First-principles data

| Crystal | Case | Functional | Remark | Activation barrier from the adsorbed reactant [eV] | Energy of the transition state relative to the gas-phase reactant [eV] |
|---|---|---|---|---|---|
| reaction Ru(cymene)(chd)* → Ru(chd)* + cymene* on Ru(0001) | chd: 1,3-cyclohexadiene, cymene: p-cymene | optB88-vdW//rev-vdW-DF2 | the same calculation in rev-vdW-DF2 missed its lab check; the path may rise further; only an estimate, as no saddle converged | 1.02 | -0.74 |